Computed values

(101)-oriented α-cristobalite SiO2 with a single-silanol surface concentration of 4.9 × 10¹⁴ cm⁻², O atom (bonded to C and Ta; one of 5 alike) of intact adsorbed Ta(OEt)5, at a coverage of 0.61/nm² / r²SCAN on r²SCAN+rVV10 geometries / O Bader charge (ground state): -1.16 e / Bader charge of O with the core hole (hole charge included): -0.69 e / gain in QTAIM electron population of the adsorbate due to the core hole (exaggerates the charge transfer): 0.07 / spread of the O 1s initial-state shifts across like atoms (highest minus lowest): 0.54 eV